Calculated properties

Task: estimate the hybrid DFT (HSE06) result for a sheet of InCl.
Answer: IP 5.67 eV

Task: estimate the DFT-PBEsol result for a thin film exposing the (11-20) face of NbN (niobium(III) nitride) (≈8 Å thick, Nb → Hf substitution at the outermost Nb sites).
Answer: WF 3.95 eV

Task: estimate the DFT-PBEsol result for a neutral Ga-on-Te antisite (GaTe) (next to 4 Ga and 2 In) in InGaTe2 (P4/mmm) (32 atoms per supercell, pure elements as reference) (remark: doubtful: it includes the strain energy of another functional's geometry).
Answer: formation enthalpy 1.09 eV

Q: What does DFT-PBE give for a S-for-N substitution (SN) (site 2 of 7) in Y3Sc2Al2N7 (R3m) (1/21 substitution) (remark: doubtful)?
A: The net spin magnetisation per cell is 0.333 μ_B and the largest single-site spin moment (m_max) is 0.025 μ_B.

Task: estimate the DFT (LDA) result for a Ga-for-Ni substitution (GaNi) in PtNiCu6 (P4/mmm) (1/4 substitution) (remark: doubtful: it includes the strain energy of another functional's geometry).
Answer: ΔE_sub -0.81 eV

Q: What does DFT-PBE give for the (11-20) KTlBr2 surface (P-3m1) (4.5 Å slab)?
A: The computed smallest direct gap is 3.401 eV.

Q: What does RPBE+D3 give for a Se-for-S substitution (SeS) in CdAl2S4 (cadmium aluminum sulfide) (I41/amd) (1/16 substitution) (remark: doubtful: it includes the strain energy of another functional's geometry)?
A: The ΔE_sub is 0.56 eV.

Task: estimate the DFT-PBE result for the (010) Ga2AlAs3 surface (Imm2) (6.0 Å slab).
Answer: computed electronic band gap 0.24 eV

Task: estimate the DFT (LDA) result for a neutral Zr-on-Ti antisite (ZrTi) in HfZrTiN3 (P3m1) ((0001) biaxial strain ε = +1.5%, 24-atom cell, relative to the pure elements) (remark: doubtful: it includes the strain energy of another functional's geometry).
Answer: formation enthalpy -0.16 eV

Q: What does PBE+D3(BJ) give for a sheet of Cd2ZnCl6 (C2/m) (2 layers) (remark: doubtful)?
A: The mh* (harmonic average over directions) is 1.574 m_e.

Q: What does DFT (r2SCAN) give for TaNbC2 (P-6m2)?
A: The DOS near EF (about ±0.4 eV) is 0.715 states/eV per atom.

Q: What does DFT-PBEsol give for Mg2Cd2HgS5 (R3m) (remark: without LO-TO splitting)?
A: The ω_max(Γ) is 367 1/cm.

Task: estimate the SevenNet-0 (machine-learned potential) result for the (10-10) surface of CoAgSb2 (P-3m1) (10.4 Å film).
Answer: surface formation energy 0.55 J m-2

Q: What does rSCAN give for CoPdNi6Ge4Si4 (Cm) (remark: doubtful: it includes the strain energy of another functional's geometry)?
A: The formation enthalpy is -0.35 eV per atom.

Task: estimate the CHGNet 0.3.0 (machine-learned potential) result for RuWO5 (Amm2).
Answer: polycrystalline shear modulus in the Voigt-Reuss-Hill approximation 50.63 GPa, Young's modulus (Voigt–Reuss–Hill average) 138.2 GPa, ν_VRH 0.364, polycrystalline longitudinal elastic wave velocity vl 6.089 km s⁻¹, shear sound speed (polycrystalline) 2.813 km s⁻¹ and Debye temperature from elastic constants 395.9 K

Task: estimate the DFT (r2SCAN) result for a neutral Sn vacancy (VSn) (9-fold site) in SnPS3 (Pc) (supercell of 40 atoms).
Answer: mean outward displacement of first-shell atoms from the defect site 0.044 angstrom and greatest distance moved by any host atom 1.036 angstrom

Q: What does DFT-PBEsol give for a P-for-S substitution (PS) (next to 2 Sn and 1 Ti) in TiSn3S8 (R-3m) (1/16 substitution)?
A: The unit-cell edge length a is 7.325 angstrom, the c-axis lattice parameter is 17.40 angstrom, the ⟨d⟩ from the doped site to its 3 NNs is 2.584 angstrom and the per-atom volume change ΔV/V0 is 1.514 %.

Q: What does PET-MAD-S 1.6 (machine-learned potential) give for the (001) surface of clinopyroxene MgGeO3 (C2/c) (7.6 Å film)?
A: The surface formation energy is 1.47 J m-2.

Q: What does DFT (r2SCAN) give for In2Al3As4Sb (Cm)?
A: The formation enthalpy is -0.46 eV per atom.

Task: estimate the RPBE result for the (10-10) AlIn2Ga3As6 surface (P31m) (12.3 Å slab).
Answer: computed electronic band gap 1.27 eV

Task: estimate the DFT (r2SCAN) result for an In-for-Si substitution (InSi) (site 6 of 6) in SiGe (P1) (1/24 substitution) (remark: doubtful).
Answer: ΔE_sub 0.88 eV

Q: What does hybrid DFT (HSE06) give for a Mg-for-Al substitution (MgAl) in Ga2AlP2As (P3m1) (1/4 substitution)?
A: The computed max. energy gap near EF is 1.810 eV and the computed energy gap between occupied and unoccupied states is 0.000 eV.

Task: estimate the DFT-PBE result for a neutral Tl vacancy (VTl) in rocksalt thallium monoiodide (32-atom host supercell, I-rich regime).
Answer: formation enthalpy 0.14 eV

Q: What does DFT-PBE give for the (100) surface of TiCu (Pnma) (10.4 Å film)?
A: The WF is 3.46 eV.

Q: What does PBE+D3(BJ) give for a 2D form of HfVS4 (C2/m) (thickness 1 layer)?
A: The cleaving energy is 0.48 J m-2.

Task: estimate the PET-MAD-S 1.6+D3(BJ) (machine-learned potential) result for an In-for-W substitution (InW) in WMoS4 (P-6m2) (1/4 substitution).
Answer: ΔE_sub 4.20 eV

Q: What does DFT-PBEsol give for a thin film exposing the (101) face of SrNi2As2 (thickness ≈ 8 Å, indices referred to the ordered cell, Ge substituted for the outermost As)?
A: The WF is 4.39 eV.

Q: What does DFT (r2SCAN) give for a neutral Sb vacancy (VSb) (next to 3 Al and 1 In) in InAlSb2 (R3m) (supercell of 28 atoms) (remark: doubtful: the moment doesn't fit the electron count, so bands are partly filled on this k-mesh)?
A: The computed max. energy gap near EF is 0.496 eV and the computed energy gap between occupied and unoccupied states is 0.000 eV.

Task: estimate the HSEsol result for SnPb2HgSeTe3 (Pm) (remark: doubtful: it includes the strain energy of another functional's geometry).
Answer: E_mix (ref. Pb3HgSeTe3 and Sn3HgSeTe3, both Amm2) 3.292 meV atom⁻¹

Task: estimate the HSE03 result for the (001) surface of ZrOSe (P213) (5.8 Å film).
Answer: IP 5.68 eV

Task: estimate the WC result for the (11-20) WSi3C4 surface (P3m1) (7.8 Å slab).
Answer: DOS near EF (about ±0.2 eV) 0.269 states/eV per atom

Task: estimate the DFT (LDA) result for the (001) W2MoSi6 surface (C222) (19.8 Å slab) (remark: doubtful: it includes the strain energy of another functional's geometry).
Answer: surface formation energy 2.33 J m-2